Calculated properties

Compound & Space group & Theory & Result \\
\hline
CsCuOsBr6 & P312 & r2SCAN+rVV10 & enthalpy of formation -0.62 eV atom⁻¹ \\
Li$_{3}$SrFeN$_{3}$ & R$\bar{3}$ & DFT (r2SCAN) & Fe atomic magnetic moment μ(Fe) 2.17 Bohr magnetons; N atomic magnetic moment μ(N) 0.09 Bohr magnetons \\